formula	symmetry	method	remark	ΔH_mix relative to Ta5W (C2/m) and Nb5W (C2/m) [meV per atom]
Ta4NbW	C2/m	optB88-vdW	doubtful: it includes the strain energy of another functional's geometry	-7.260